Computed values

Crystal	Functional	Remark	Formation energy relative to CH$_4$(g) and H$_2$(g) [eV]
CH3C(CH)CH2 adsorbed on N/Ti-terminated TiN(100)	r2SCAN+rVV10//rev-vdW-DF2	the same calculation in rev-vdW-DF2 missed its lab check	4.58